DFT results

At the PBEsol ΔSCF on r2SCAN+rVV10 geometries level, a surface N atom (bonded to 3 Al, and to Al of the adsorbate; 1.7 Å below the adsorbate-free surface's top heavy atom) beside the adsorbed product of the step N-AlMeCl* + NH3 → N-AlCl(NH2)* + CH4 (earlier: AlMe2Cl monomer binds at N-H and loses Me as CH4) on AlN(10-10) with one NH<sub>2</sub> on each surface Al atom and one H on each surface N atom (adsorbate coverage of 1.08 per nm²) (remark: its lab check passed, but had no case like this; the product may have lower forms) shows a core-level N 1s binding energy (from the vacuum level of the adsorbate-free surface, calibrated to one measured line) of 401.17 eV and a core-level N 1s binding-energy shift (relative to the substrate's own line) of 0.23 eV.
At the DFT-HSE06 level, m-HfO<sub>2</sub> (P21/c) with Ce on 6.25% of cation sites, dopants filling adjacent cation planes in turn normal to the polar-phase b axis (supercell of Hf<sub>30</sub>Ce<sub>2</sub>O<sub>64</sub>, σ<sub>ij</sub> = 0 for all components) shows a mean static permittivity (at fixed strain) of 17.8, a lowest principal static permittivity (at fixed strain) of 15.1, a middle principal static permittivity (at fixed strain) of 18.3 and a highest principal static permittivity (at fixed strain) of 20.1.
At the r2SCAN on r2SCAN+rVV10 geometries level, an isolated slab with 6 metal-atom layers built from bulk P21/c HfO<sub>2</sub> in the (-111) orientation (unpassivated, 44 Å² cell containing 2 Al_Hf and 1 oxygen vacancy, dopants in the second cation layer from the surface) (remark: the same calculation in r2SCAN+rVV10 missed its lab check) shows a segregation energy from the film's middle (negative if favorable) of -0.335 eV per Al.
According to DFT-r2SCAN, an excess P atom in non-crystalline Ti<sub>37</sub>Al<sub>27</sub>C<sub>36</sub> (initial guess: largest voids, structure relaxed, mean across sites) (remark: a learned potential made the glass) has a magnetic moment of P (at rest) of 0.0 μB and a distance from P to its nearest atom (at rest) of 2.27 Å.
At the ωB97M-V//ωB97X-D3(BJ) level, the gas-phase dissociation Ta(NtBu)(NMe2)3⁺ → Ta(NtBu)(NMe2)2⁺ + NMe2 (remark: not checked against measurements) shows a dissociation energy at 0 K of 2.84 eV.
At the r2SCAN+rVV10 level, wurtzite GaN with Sc on 16.7% of the cation sites ((0001) film at -2% biaxial strain, one quasi-random Ga40Sc8N48 cell) shows an effective coordination number of Ga of 4.0, a mean bond length of Ga of 1.934 Å, an effective coordination number of Sc of 4.0, a mean bond length of Sc of 2.051 Å, an effective coordination number of N of 3.9 and a mean bond length of N of 1.949 Å.
According to r2SCAN-D4//ωB97X-D3(BJ), the gas-phase dissociation SnMe3(tBu) → SnMe2(tBu) + CH3 (remark: not checked against measurements) has a bond dissociation energy at 0 K of 2.66 eV.
At the DFT-r2SCAN level, Si on Hf's site next to Si on Hf's site in monoclinic HfO2 (P21/c) (charge -2, C1 symmetry, local vibrational mode: the highest of 2, mainly a stretch of O-Si) (remark: its lab check passed, but had no case like this) shows an isotope shift of the harmonic wavenumber (³⁰Si in place of ²⁸Si at both of the defect's Si) of -4.9 cm-1 and an isotope shift of the harmonic wavenumber (¹⁸O in place of ¹⁶O at an O 1.66 Å from the defect's Si) of -34.4 cm-1.
At the PBEsol ΔSCF on r2SCAN+rVV10 geometries level, a surface N atom (bonded to 5 Ti, and to Si of the adsorbate; level with the adsorbate-free surface's top heavy atom; one of 2 alike) beside reacted trisilylamine (rearranged) on bare TiN(100) (coverage 0.86 per nm²) (remark: its lab check passed, but had no case like this; other products may be lower) shows a core-level N 1s binding energy (from the Fermi level, calibrated to one measured line) of 397.31 eV and a core-level N 1s binding-energy shift (relative to the substrate's own line) of -0.12 eV.
According to RPBE, near-interface V_O, SiO<sub>2</sub> on Si-strained Si<sub>0.75</sub>Ge<sub>0.25</sub>(001) (5.7 Å into the amorphous SiO2 from interface 1, total charge 0, reaction: Si-Si + H2O → Si-OH + H-Si) (remark: one path at one site in one model; not checked against measurements) has an energy of the initial state relative to the neutral site alone and H2O in the gas of 0.13 eV, an energy of the transition state relative to the neutral site alone and H2O in the gas of 2.20 eV and an energy of the final state relative to the neutral site alone and H2O in the gas of -0.68 eV.
According to transition-state theory on rev-vdW-DF2//r2SCAN+rVV10, the reaction [C11H19O2]* + HfCp(NMe2)3 → NMe2* + [C11H19O2]Hf(C5H5)(NMe2)2* (HfCp(NMe2)3 = (cyclopentadienyl)tris(dimethylamido)hafnium) at a full inhibitor layer of 2,2,6,6-tetramethyl-3,5-heptanedione (enol) (bound by Hthd + OH* → C11H19O2* + H2O; 1.4 per nm²), less one molecule per cell, on amorphous SiO2 with 4.1 OH per nm² (1.45 nm² cell, gas at 10 Pa) (remark: not checked against measurements; an unconfirmed saddle; one patch of a glass that a learned potential made; other bonds change too; the slab has a lower form; with estimated vibrations) has a log10 of the net rate per site in s⁻¹, ignoring competing reactions (150 °C) of -31.9, a log10 of the net rate per site in s⁻¹, ignoring competing reactions (250 °C) of -26.8 and a log10 of the net rate per site in s⁻¹, ignoring competing reactions (350 °C) of -23.3.
According to DFT-PBEsol, Pd5HgSe (P4/mmm) (r2SCAN structure) has a mean Fermi velocity of 4.78 ×10⁵ m/s.
According to LDA on r2SCAN+rVV10 geometries, a metal-ferroelectric-metal stack of (001)-oriented P4mm PbTiO<sub>3</sub> and Pt(001) electrodes at zero bias (17 cation planes thick, ending in TiO2, fcc Pt strained to fit the film, abrupt single-domain model, with Hf in place of all the outermost cations at its top interface, polarized toward the top interface) (remark: not checked against measurements) has a shift of the top interface's electron barrier from the stoichiometric interface's of 1.26 eV.
According to r2SCAN-D4//PBE0-D3(BJ), the gas-phase reaction Ge(OMe)4 → GeH(OMe)3 + HCHO (remark: not checked against measurements) has an activation enthalpy at 298 K (one step) of 251.7 kJ/mol.
At the a collision-limit estimate on r2SCAN-D4//PBE0-D3(BJ) level, the gas-phase reaction AsMe2(CF3) → AsMe2 + CF3 (remark: not checked against measurements) shows a log10 of an upper bound on the high-pressure rate constant in s⁻¹ (200 °C) of -9.6, a log10 of an upper bound on the high-pressure rate constant in s⁻¹ (300 °C) of -4.6 and a log10 of an upper bound on the high-pressure rate constant in s⁻¹ (400 °C) of -1.1.
At the HSE06 on r2SCAN geometries level, a Zn atom (bonded to 4 O; 2.78 Å from the defect) at interstitial H (charge -1; as a hydroxyl; nearest metals Ga at 2.4 Å, Zn at 2.8 Å, In at 2.9 Å, Ga at 3.0 Å and Ga at 3.2 Å) in amorphous InGaZnO4 of low density (5.24 g/cm³) (remark: such values missed their lab check; a learned potential made the glass; it may ionize in a larger cell; metals trap two of the electrons, and in HSE06 such forms are almost never as stable as charge +1; includes a lasting rearrangement of the glass) shows a quadrupole coupling C_Q of ⁶⁷Zn of -34.8 MHz.